Task: estimate the GGA-PBE result for V_Si⁰ (site 1 of 2) in PdNiSi₂ (Pmn2₁, #31) (32-atom supercell).
Answer: density of electronic states g(E) within roughly 0.4 eV on either side of the Fermi level 0.275 states/eV per atom